Simulation summary

Q: What does r2SCAN give for Sr4NiPd3B4N4 (No. 6)?
A: The formation energy is -0.70 eV atom⁻¹.

Task: estimate the r2SCAN result for TiMnP (No. 62).
Answer: shear modulus of elasticity 123 GPa and Young's modulus (Y) 295 GPa

Task: estimate the r2SCAN+rVV10 result for Ba2Y3Te6 (No. 12).
Answer: formation energy -1.82 eV atom⁻¹

Q: What does HSE06 give for Mg10Ni3O16 (No. 12)?
A: The theoretical band gap is 3.10 eV.

Q: What does r2SCAN give for MgTi3Ta2C6 (No. 12)?
A: The mass density is 7.81 g cm⁻³, the energy relative to the most stable decomposition products is 123 meV/atom, the cohesive energy is 7.10 eV atom⁻¹ and the total DOS at the Fermi energy is 0.14 per eV per atom.

Q: What does HSE06 give for TaSbO5 (No. 9)?
A: The theoretical band gap is 4.14 eV.

Q: What does PBEsol give for Cs2MgSnSe2S2 (No. 18)?
A: The shear modulus of elasticity is 12 GPa and the Young's modulus (Y) is 31 GPa.

Task: estimate the r2SCAN result for Mg11Ga18S36 (No. 1).
Answer: STH level depth 2.16 eV

Q: What does r2SCANh give for InSbSe (No. 156)?
A: The theoretical band gap is 0.87 eV.

Task: estimate the r2SCAN result for the (001) surface of scheelite-type ScVO4 (I41/a).
Answer: IP 8.12 eV

Q: What does r2SCAN give for Ba3NbVO7(O2) (No. 1)?
A: The STH binding energy is 1.20 eV and the STH level depth is 2.50 eV.

Task: estimate the r2SCAN result for CsTi9C6O6 (No. 12).
Answer: surface energy of the most stable facet and termination 0.21 J/m^2 and work function of the most stable termination of the lowest-energy surface 1.83 eV

Q: What does r2SCAN+rVV10 give for HfNb3Se2 (No. 12)?
A: The mass density is 8.87 g cm⁻³, the energy relative to the most stable decomposition products is 38 meV/atom, the cohesive energy is 6.14 eV atom⁻¹ and the total DOS at the Fermi energy is 0.51 per eV per atom.

Task: estimate the r2SCAN+rVV10 result for sodium hydrogen sulfide (No. 129).
Answer: theoretical band gap Eg of an isolated single layer 4.24 eV

Q: What does r2SCAN+rVV10 give for a (0 1 0)-oriented surface of InGaTe3 (No. 9)?
A: The IP is 5.24 eV.

Q: What does r2SCAN+U give for Mg2HfTiO6 (No. 148)?
A: The volume is 10.9 A^3/atom.

Q: What does r2SCAN give for Zr10Ni4Pt6In6Sb3Te (P1)?
A: The total magnetic moment per atom is 0.00 μB/atom.

Q: What does r2SCAN give for a (20-21)-oriented surface of RePt (No. 187)?
A: The surface energy is 2.66 J/m^2.

Task: estimate the r2SCAN+rVV10 result for Zn5TeS6 (No. 15).
Answer: mass density 4.35 g cm⁻³ and cohesive energy 3.22 eV atom⁻¹

Q: What does r2SCAN give for Y2BiN (P4/nmm)?
A: The volume is 23.4 A^3/atom.

Q: What does r2SCAN give for TlSr2La4Hf10Se6S20 (C2/m)?
A: The area fraction of the dominant facet family in the Wulff shape is 84 % and the elongation ratio of the Wulff shape is 1.21.

Task: estimate the PBEsol result for the (110) surface of KMo4O6 (P4/mbm).
Answer: E_vac − EF 2.65 eV

Q: What does LDA give for Sc2CuSi (No. 38) (compare: mixture)?
A: The LDA equilibrium volume is 17.14 A^3/atom and the LDA-calculated formation enthalpy ΔHf at 0 K is -0.583 eV atom⁻¹.

Q: What does HSE06 give for LiMg2InTe4 (I-42m)?
A: The theoretical band gap is 2.67 eV.

Q: What does r2SCAN+rVV10 give for a (0 0 1)-oriented surface of HfPd2Hg2 (No. 129)?
A: The surface energy is 0.63 J/m^2.

Q: What does derived from the study of a defect (r2SCAN, against HSE06's band edges), and from the study of self-trapping (r2SCAN, with the carrier's self-interaction removed) give for Cs3TaO4 (No. 62)?
A: The hole-to-proton replacement energy is -1.68 eV.

Q: What does r2SCAN+U give for Ba4Mn3Po(PO4)8 (No. 12)?
A: The volume is 13.8 A^3/atom.

Task: estimate the HSE06 result for chalcopyrite GaSb0.5As0.5.
Answer: theoretical band gap 1.07 eV
In the lab, GaSb0.5As0.5 (alloy, F-43m) shows a band gap of 0.81 eV.

Task: estimate the HSEsol result for In2Ga4Si3O15 (No. 11).
Answer: theoretical smallest direct band-gap energy Eg,dir 4.90 eV, theoretical band-gap energy (incl. SOC) 4.85 eV, mass density 4.63 g cm⁻³ and energy relative to the most stable decomposition products 66 meV/atom

Q: What does r2SCAN give for an interstitial hydrogen atom in V2SiO4 (No. 227)?
A: The single-atom hydrogen binding energy in the host is -1.92 eV, the partial atomic volume of a single added H atom is 4.2 Å^3 and the change in total magnetic moment of the cell on adding one H atom is 1 Bohr magnetons.

Task: estimate the r2SCAN+rVV10 result for Cs2Nb40Sb11Te4I2 (No. 44).
Answer: formation energy -0.44 eV atom⁻¹

Task: estimate the r2SCAN+rVV10 result for Cs2SiTe3 (No. 12).
Answer: mass density 4.30 g cm⁻³, energy relative to the most stable decomposition products -5 meV/atom and cohesive energy 3.16 eV atom⁻¹